DFT results

r2SCAN molecular dynamics run on rearranged form of amorphous Si3N4 with F and NH, one impact of a neutral 35 eV Ar atom, incident along the normal, aimed at a point 0.1 Å from the highest Si atom, on a line that passes 0.69 Å from F 0.6 Å above the top and 0.10 Å from Si 0.8 Å below the top, slab at 0 K (remark: the total energy wasn't well conserved; one trajectory, not a mean; a learned potential made the glass) finished: final KE of the retained atoms (t = 548 fs) = 6.65 eV, final ΔE_pot (t = 548 fs) = 7.02 eV, energy extracted by the damping forces emulating the rest of the solid over the whole 548 fs run = 18.57 eV